DFT results

## A-type La₂O₃, Cr_La defect, charge -1, spin 2, about C1 symmetry, nucleus: La with 7 O at 2.34 to 2.77 Å, 4.03 Å from the atom with the most spin
HSE06 hybrid DFT results
remark: hardly checked against measurements for such a metal; the isotropic part lacks core polarization
smallest-magnitude principal value of the HFC tensor A(¹³⁹La): 1.18 MHz
intermediate-magnitude principal value of the HFC tensor A(¹³⁹La): 1.39 MHz
eigenvalue of the ¹³⁹La hyperfine interaction tensor with the largest absolute value: 2.06 MHz